Formula	Space group	Method	Remark	Energy of mixing from V3Te2 and V3Se2 in the I4/mmm structure [meV/atom]
orthorhombic ordered V3Te0.5Se1.5	Amm2	PET-OMat-S (machine-learned potential)	doubtful: it includes the strain energy of another functional's geometry	-2.098